{"compound": "fcc Au (111) on an orthorhombic ScAlO3 (110) substrate", "method": "r2SCAN+rVV10 with HSE06 band edges", "remark": "this method failed a lab check: a barrier's change between two metals on one substrate", "ΦBn [eV]": 3.47, "ΦBp [eV]": 3.06}